Cu3ZnGa2 (P4/mmm), on the lattice of Ir3ZnGa2 | PET-OMat-S (machine-learned potential) | wavenumber of the lowest-lying optical phonon at the Brillouin zone centre (negative if imaginary): 58.91 cm-1
stannite Cu2ZnGeSe4 (I-42m), -3.6% uniaxial strain along [100], other dimensions held | r2SCAN | wavenumber of the lowest-lying optical phonon at the Brillouin zone centre (negative if imaginary): 57.86 cm-1
Sr$_2$AgAs (Fm$\bar{3}$m) | PET-MAD-S 1.6 (machine-learned potential) | wavenumber of the lowest-lying optical phonon at the Brillouin zone centre (negative if imaginary): 78.23 cm-1
ordered Cd$_{0.5}$Zn$_{0.5}$S$_{0.75}$Te$_{0.25}$ (R3m), (0001) biaxial strain, ε = -2% | PBEsol | wavenumber of the lowest-lying optical phonon at the Brillouin zone centre (negative if imaginary): 20.28 cm-1
HfScTa$_4$ (F$\bar{4}$3m) | HSE06 | wavenumber of the lowest-lying optical phonon at the Brillouin zone centre (negative if imaginary): -98.58 cm-1
ordered Cd$_{0.4}$Zn$_{0.6}$S (R3m) | PBEsol | wavenumber of the lowest-lying optical phonon at the Brillouin zone centre (negative if imaginary): 32.67 cm-1 | Tr(κ$_L$)/3 at room temperature: 7.727 W m⁻¹ K⁻¹ | κ$_{ph}$(300 K) perpendicular to the c axis: 8.918 W m⁻¹ K⁻¹ | isotopically pure lattice thermal conductivity κ$_{pure}$ at room temperature, averaged over x, y and z: 8.028 W m⁻¹ K⁻¹
VCo (P2$_1$/m) | r2SCAN | wavenumber of the lowest-lying optical phonon at the Brillouin zone centre (negative if imaginary): 127.9 cm-1
LaScPt$_2$ (Amm2) | HSE06 | wavenumber of the lowest-lying optical phonon at the Brillouin zone centre (negative if imaginary): 58.87 cm-1
Zn$_7$S$_3$Te$_4$ (Imm2) | PET-OMat-S (machine-learned potential) | wavenumber of the lowest-lying optical phonon at the Brillouin zone centre (negative if imaginary): 36.13 cm-1
TiC (P$\bar{6}$m2), at the lattice parameters of TiN | HISS | wavenumber of the lowest-lying optical phonon at the Brillouin zone centre (negative if imaginary): 138.9 cm-1
Ru$_4$Zn$_2$GaGe (P4/mmm) | SevenNet-l3i5 (machine-learned potential) | wavenumber of the lowest-lying optical phonon at the Brillouin zone centre (negative if imaginary): 62.34 cm-1
MgHg$_2$Zn$_3$Te$_6$ (P3m1), uniaxial [0001] strain of -3.6% | PBEsol | wavenumber of the lowest-lying optical phonon at the Brillouin zone centre (negative if imaginary): 14.88 cm-1